Calculated properties

Q: What does r²SCAN on HSE06 geometries give for a Zn-site vacancy neighboring a Cu-on-Zn substitution in zinc oxide (ZnO) (0 charge state, S = 3/2, symmetry close to C1) (remark: another electronic state than HSE06's; sensitive to the k-mesh)?
A: The net spin on all the Cu atoms is 0.90 electrons, the net spin on all the O atoms is 1.94 electrons and the net spin on all the Zn atoms is 0.16 electrons.